DFT results

r2SCAN gives a freestanding (001) thin film (t = 1.07 nm) of TiSi2 (titanium disilicide) (Fddd, No. 70) (thickness of 5 atomic layers, top surface covered by an ordered layer of adsorbed hydrogen at 5.1 atoms nm⁻², lattice parameters ordered a < b < c) a perpendicular offset Δz of H above the highest-lying atom of the film of 1.15 Å, a smallest H adatom–Si nearest-neighbour separation of 1.66 Å and a smallest H adatom–Ti nearest-neighbour separation of 1.98 Å.
r2SCAN predicts that a freestanding (111) thin film (t = 1.24 nm) of Cu (copper) (Fm-3m, No. 225) (6 atomic planes, ordered array of 9 H adatoms per nm² on the upper surface) has a perpendicular offset Δz of H above the highest-lying atom of the film of 0.85 Å and a smallest H adatom–Cu nearest-neighbour separation of 1.70 Å.
r2SCAN predicts that a freestanding (111) thin film (t = 1.78 nm) of Ir (iridium) (Fm-3m, No. 225) (8 atomic planes, ordered array of 7.8 H adatoms per nm² on the upper surface) has a perpendicular offset Δz of H above the highest-lying atom of the film of 1.59 Å and a smallest H adatom–Ir nearest-neighbour separation of 1.59 Å.
r2SCAN gives a free-standing 0.67 nm thick (010) film of NiSi (Pnma) (4 atomic layers, with 3.5 H atoms/nm² adsorbed in an ordered layer on the top face) a perpendicular offset Δz of H above the highest-lying atom of the film of 1.35 Å and a smallest H adatom–Si nearest-neighbour separation of 1.50 Å.
r2SCAN predicts that a freestanding (100) thin film (t = 0.61 nm) of Al3Sc (scandium trialuminide) (Pm-3m, No. 221) (3-atomic-layer slab, Al termination on both surfaces, ordered H overlayer adsorbed on the upper one at a coverage of 6 atoms/nm²) has a perpendicular offset Δz of H above the highest-lying atom of the film of 1.12 Å and a smallest H adatom–Al nearest-neighbour separation of 1.80 Å.
r2SCAN predicts that a freestanding (100) thin film (t = 0.71 nm) of CoSi2 (cobalt disilicide) (Fm-3m, No. 225) (5-atomic-layer slab, Si termination on both surfaces, ordered H overlayer adsorbed on the upper one at a coverage of 7.1 atoms/nm²) has a perpendicular offset Δz of H above the highest-lying atom of the film of 1.42 Å and a smallest H adatom–Si nearest-neighbour separation of 1.49 Å.
r2SCAN predicts that a freestanding (110) thin film (t = 0.67 nm) of Mo (molybdenum) (Im-3m, No. 229) (3 atomic planes, ordered array of 7.1 H adatoms per nm² on the upper surface) has a perpendicular offset Δz of H above the highest-lying atom of the film of 1.04 Å and a smallest H adatom–Mo nearest-neighbour separation of 1.94 Å.
r2SCAN gives a freestanding (110) thin film (t = 0.67 nm) of W (tungsten) (Im-3m, No. 229) (3 atomic planes, ordered array of 7 H adatoms per nm² on the upper surface) a perpendicular offset Δz of H above the highest-lying atom of the film of 1.04 Å and a smallest H adatom–W nearest-neighbour separation of 1.92 Å.
r2SCAN predicts that a free-standing 0.63 nm thick (110) film of RuAl (Pm-3m) (3 atomic layers, with 7.9 H atoms/nm² adsorbed in an ordered layer on the top face) (remark: magnetic here, unlike the bulk, perhaps spuriously) has a perpendicular offset Δz of H above the highest-lying atom of the film of 0.98 Å, a smallest H adatom–Ru nearest-neighbour separation of 1.82 Å and a smallest H adatom–Al nearest-neighbour separation of 2.05 Å.